First-principles data

Tl2Cu3Pd2PtO8 (space group C2/c) was studied in r²SCAN+rVV10, where its formation energy per atom equals -0.75 eV/atom.

Within r²SCAN+rVV10, trigonal BaBe2P2 (space group P-3m1, no. 164) is found to have a formation energy per atom of -0.73 eV/atom.

Within r²SCAN+D4 with independent particles and HSE06's gap, at long wavelengths, orthorhombic PtC2O2Cl2 (space group Cmcm, no. 63) (gap: HSE06, wavelength: 589, thickness: 500) is found to have a static refractive index in the independent-particle approximation of 1.78 and a long-wavelength birefringence in the independent-particle approximation of 0.248.

orthorhombic CsNaCdTe2 (space group Cmme, no. 67) was studied in HSEsol, where its net magnetic moment μ equals 0.00 Bohr magnetons per atom.

hexagonal MoCrB4 (space group P6/mmm, no. 191) was studied in r2SCAN, where its average volume per atom equals 8.3 Å³/atom.

Within r2SCAN, hexagonal CeIrGa (space group P-62m, no. 189) is found to have a bulk modulus B of 131 GPa.

Within r2SCAN, CaTa2N2 (space group R-3m) is found to have a shear modulus of 152 GPa and a Young modulus of 371 GPa.

Within HSE06, KAsF6 (space group P-31c) is found to have a calculated direct band gap of 8.49 eV, a mass per unit volume of 2.57 g/cm^3 and an E_compound − E_competing phases of -232 meV per atom.

rhombohedral LiMo2O4 (space group R3m, no. 160) was studied in r2SCAN, where its formation energy per atom equals -2.07 eV/atom.

Ba2Co2O5 (space group C2) was studied in r²SCAN+U, where its net magnetic moment μ equals 0.00 Bohr magnetons per atom.

Within HSE06, orthorhombic Ta4O7Cl5 (space group Cmmm, no. 65) is found to have a calculated VBM–CBM gap of 1.75 eV.

Within PBE, AlHfTaO6 (space group P-31c) is found to have a formation energy per atom of -2.98 eV/atom.